Calculations on glassy SiC<sub>0.176</sub> (2.364 g/cm3) with r2SCAN meta-GGA (remark: a learned potential made the glass) yield a static dielectric constant of 16.368.
Calculations on glassy tantalum aluminum niobium silicon oxide (Ta<sub>0.61</sub>Al<sub>0.19</sub>Nb<sub>0.12</sub>Si<sub>0.08</sub>O<sub>2.27</sub>) with r2SCAN meta-GGA (remark: a learned potential made the glass) yield a static dielectric constant of 13.851.
With r2SCAN meta-GGA, we obtain for glassy Si:H (49 at.% H, 1.983 g/cm3) (remark: a learned potential made the glass) a static dielectric constant of 10.161.
Calculations on amorphous In85Si8Ga7 oxide with r2SCAN meta-GGA (remark: a learned potential made the glass) yield a static dielectric constant of 14.935.